Calculated properties

| crystal | symmetry | method | atomic volume [Å³/atom] |
|---|---|---|---|
| Zr3S2Se2Te2 | P-3m1 | rev-vdW-DF2 | 25.9 |
| TaTi5O12 | C2/m | PET-OMat-S (machine-learned potential) | 11.0 |
| La2Zn2SiGe | P-6m2 | mBEEF | 22.6 |
| In4AlPAs4 | Imm2 | r2SCAN meta-GGA | 26.7 |